Computed values

1. vitreous SiO2, one Kr atom: transition-state theory on r2SCAN on r2SCAN+rVV10 geometries (remark: not checked against measurements; a learned potential made the glass; may hold only below about 10^5 Pa; uncertain by an order of magnitude or more) median log10 gas permeability over 5 cells (mol·m⁻¹·s⁻¹·Pa⁻¹, dilute limit, 25 °C) -46.8
2. carbon-bridged OSG (SiCOH) with bridging CH2:O = 1:3 (model Si32C16O48H32), one Xe atom, at the bottleneck of one simulation cell, in a ring of 10 Si, 3 C and 7 O atoms, centered 1.27 Å from the nearest atom of the unperturbed glass, shortest contact Xe–H 2.57 Å: transition-state theory on r2SCAN+rVV10 (remark: not checked against measurements; the glass is a bond-switching model; may hold only below about 10^4 Pa; uncertain by an order of magnitude or more; a real film may be far more permeable) cell-specific log10 permeability (mol/(m s Pa), dilute gas, T = 25 °C) -47.9
3. carbon-doped oxide (SiCOH) with two CH3 for every three Si (amorphous Si27C18O45H54 model), one Cl2 molecule: transition-state theory on r2SCAN+rVV10 (remark: not checked against measurements; the glass is a bond-switching model; may hold only below about 10^5 Pa; for the intact gas, which may also react with the glass; uncertain by an order of magnitude or more; a real film may be far more permeable; in some cells a lower path may be missing, or the top is approximate, as no saddle converged, or what the saddle joins is unconfirmed) median log10 gas permeability over 5 cells (mol·m⁻¹·s⁻¹·Pa⁻¹, dilute limit, 25 °C) -21.8